DFT results

| compound | space group | system | method | remark | result |
|---|---|---|---|---|---|
| GeLi2PbS4 | I-42m | +2.4% uniaxial strain along [001], other dimensions held | PET-OMAD-S (machine-learned potential) | - | energy relative to the unstrained structure 1.666 meV/atom; uniaxial stress (+ tensile, − compressive) 1.066 GPa |
| TiMoS4 | R3m | -1.6% uniaxial strain along [1-100] | GFN1-xTB (tight binding) | doubtful: it relaxed to a cell whose proportions differ from the given one's by over 8% | energy relative to the unstrained structure 1.679 meV/atom; uniaxial stress (+ tensile, − compressive) -2.007 GPa |
| ordered Ba0.5Ca0.5As | P-6m2 | +2% uniaxial strain along [1-100], other dimensions held | DFT (LDA) | - | energy relative to the unstrained structure 2.862 meV/atom; uniaxial stress (+ tensile, − compressive) 1.547 GPa |
| orthorhombic CKN | Pmmn | +4.5% shear strain between [001] and [100] | DFT-PBEsol | - | energy relative to the unstrained structure 0.927 meV/atom; tangential stress 0.310 GPa |
| C54 Al2Ru | - | +1% biaxial strain in the (100) plane, other dimensions held | DFT-PBEsol | - | energy relative to the unstrained structure 3.740 meV/atom; average in-plane stress (tensile positive) 4.263 GPa |
| thortveitite-type Lu2O7Si2 | - | +1.5% biaxial strain in the (100) plane | DFT-PBEsol | - | energy relative to the unstrained structure 3.658 meV/atom; average in-plane stress (tensile positive) 3.126 GPa |
| 3R-AlCuO2 | - | -1% uniaxial strain along [0001] | DFT-r2SCAN | - | energy relative to the unstrained structure 1.918 meV/atom; uniaxial stress (+ tensile, − compressive) -5.782 GPa |
| GeSSe5Sn2 | P3m1 | +1.8% shear strain between [11-20] and [1-100] | r2SCAN+D3(BJ) | - | energy relative to the unstrained structure 0.942 meV/atom; tangential stress 0.682 GPa |
| Cr3Si | Pm-3n | -3.6% biaxial strain in the (110) plane | PET-OMat-S (machine-learned potential) | - | energy relative to the unstrained structure 49.36 meV/atom; average in-plane stress (tensile positive) -20.30 GPa |
| KIF2 | P63/mmc | -3% biaxial strain in the (10-10) plane | PET-MAD-S 1.6 (machine-learned potential) | - | energy relative to the unstrained structure 5.872 meV/atom; average in-plane stress (tensile positive) -1.222 GPa |
| AlInS3 | R3m | +2.25% biaxial strain in the (0001) plane, other dimensions held | r2SCAN+D3(BJ) | - | energy relative to the unstrained structure 10.64 meV/atom; average in-plane stress (tensile positive) 3.409 GPa |
| Cl4Cs2F2Se | I4/mmm | +2.25% uniaxial strain along [110] | DFT-PBEsol | - | energy relative to the unstrained structure 0.560 meV/atom; uniaxial stress (+ tensile, − compressive) 0.298 GPa |
| Cu2O2Sr | I41/amd | +1% uniaxial strain along [001] | DFT-PBEsol | - | energy relative to the unstrained structure 0.613 meV/atom; uniaxial stress (+ tensile, − compressive) 1.368 GPa |
| Ruddlesden-Popper Ba2O4Sn | - | +4.5% shear strain between [001] and [100] | rigid-ion Morse (force field) | - | energy relative to the unstrained structure 3.151 meV/atom; tangential stress 1.372 GPa |
| Mg2GeO4 | Fd-3m | +1% biaxial strain in the (001) plane | rigid-ion Morse (force field) | - | energy relative to the unstrained structure 1.616 meV/atom; average in-plane stress (tensile positive) 2.454 GPa |
| ordered In0.2Ga0.8Sb | R3m | +2.4% biaxial strain in the (0001) plane | PBE0 | - | energy relative to the unstrained structure 12.56 meV/atom; average in-plane stress (tensile positive) 2.637 GPa |
| ordered Ge0.25Si0.75 | Pmmn | +3% biaxial strain in the (001) plane | Tersoff (force field) | - | energy relative to the unstrained structure 16.10 meV/atom; average in-plane stress (tensile positive) 4.066 GPa |
| ClCsHORb | P1 | +0.75% biaxial strain in the (001) plane | r2SCAN+D3(BJ) | - | energy relative to the unstrained structure 0.380 meV/atom; average in-plane stress (tensile positive) 0.292 GPa |
| beta-O3Te | - | +3% uniaxial strain along [0001], other dimensions held | DFT-PBEsol | - | energy relative to the unstrained structure 8.319 meV/atom; uniaxial stress (+ tensile, − compressive) 7.509 GPa |
| Al2Se3 | Cc | +1% biaxial strain in the (001) plane | PBEsol+D3(BJ) | - | energy relative to the unstrained structure 1.178 meV/atom; average in-plane stress (tensile positive) 0.818 GPa |
| Ag2O6PV | C2/m | +2% biaxial strain in the (010) plane, other dimensions held | DFT-r2SCAN | - | energy relative to the unstrained structure 4.568 meV/atom; average in-plane stress (tensile positive) 2.838 GPa |
| BaCaSr2Te4 | P2/m | -0.5% biaxial strain in the (100) plane | DFT-r2SCAN | - | energy relative to the unstrained structure 0.350 meV/atom; average in-plane stress (tensile positive) -0.296 GPa |
| wurtzite CdS | P63mc | +2% uniaxial strain along [0001] | Stillinger-Weber (force field) | - | energy relative to the unstrained structure 3.392 meV/atom; uniaxial stress (+ tensile, − compressive) 2.190 GPa |
| AgCuHgSe2SnTe2 | C2 | +1.6% biaxial strain in the (010) plane, other dimensions held | PET-OMat-S (machine-learned potential) | - | energy relative to the unstrained structure 4.208 meV/atom; average in-plane stress (tensile positive) 1.353 GPa |